First-principles data

low-density amorphous InGaZnO₄ (5.53 g/cm³), O atom (bonded to 2 Ga and 1 Zn; 3.26 Å from the defect) at interstitial H (charge -1; as a hydroxyl; nearest metals Ga at 2.3 Å, Zn at 2.6 Å, In at 2.8 Å, In at 2.8 Å and Zn at 2.9 Å) by r²SCAN (remark: such values missed their lab check; a learned potential made the glass; it may ionize in a larger cell; metals trap two of the electrons, and in HSE06 such forms are almost never as stable as charge +1; includes a lasting rearrangement of the glass) => electric quadrupole coupling constant C_Q of the O-17 nucleus 5.50 MHz, EFG asymmetry parameter η 0.10